Simulation summary

formula & case & theory & remark & gallium-71 quadrupolar coupling C_Q [MHz] \\
\hline
amorphous InGaZnO4 & Ga atom (bonded to 4 O; to 5 O without the defect; 2.09 Å from the defect) at an O vacancy holding two H (charge +2; as one H on metal and a hydroxyl; the missing O was bonded to 1 In and 2 Ga; nearest metals Ga at 1.9 Å, Ga at 2.1 Å, In at 2.3 Å, Zn at 2.9 Å and Zn at 3.1 Å) & LAK on r²SCAN geometries & such values missed their lab check; a learned potential made the glass; includes a lasting rearrangement of the glass & 20.2 \\